DFT results

Q: What does r2SCAN give for Y6IrSe3S2 (C2/m)?
A: The E_f is -1.94 eV per atom.

Task: estimate the r2SCAN+U result for Ba3CrZr2O9 (C2/m).
Answer: site-averaged Cr spin moment (incl. induced contributions) 2 μ_B